{"compound": "HfO2 on Ge(001)", "system": "Ge atom (bonded to 1 Cl at 2.22 Å and 3 Ge at 2.43 to 2.55 Å; bonded to the added Cl; 0.8 Å into the Ge from the interface) at a Ge dangling bond (backed by three Ge) with added Cl (charge 0; 0.2 Å into the amorphous HfO2 from the interface) in a stack", "method": "r2SCAN ΔSCF on HSE06 geometries", "remark": "atoms' shifts narrowly missed their lab check; one small model of the interface; includes a wider rearrangement of the stack", "core-level Ge 2p binding-energy shift (relative to the mean line inside the Ge without the defect) [eV]": 0.57}
{"compound": "GeO2 on (001) germanium", "system": "Ge atom (bonded to 1 H at 1.62 Å and 3 Ge at 2.44 Å; bonded to the added H; 3.9 Å into the Ge from the interface) at interstitial H (charge -1; 5.0 Å into the Ge from the interface) in a stack", "method": "r2SCAN ΔSCF on HSE06 geometries", "remark": "atoms' shifts narrowly missed their lab check; one small model of the interface", "core-level Ge 2p binding-energy shift (relative to the same atom without the defect) [eV]": -0.52}